reduced-density amorphous InGaZnO4 (ρ = 5.24 g cm⁻³), In atom (bonded to 5 O; 3.44 Å from the defect) at interstitial H (charge -1; as H on metal; nearest metals Ga at 1.6 Å, Zn at 1.8 Å, Ga at 3.0 Å, Zn at 3.2 Å and Ga at 3.3 Å) by LAK on r2SCAN geometries (remark: such values missed their lab check, which had only other elements; a learned potential made the glass; usually not the lowest form at this charge) -> ¹¹⁵In NMR quadrupolar coupling parameter C_Q -191 MHz